* Cs(UO2)2(C2O4)2(OH)·H2O [#11]: r²SCAN + spin-orbit coupling spin-orbit-induced spin splitting in the valence band 0.00 meV, linear spin-splitting coefficient for holes 0.00 eV Å, spin-splitting energy ΔE (CB) 0.00 meV, CB spin-splitting coefficient α 0.00 eV Å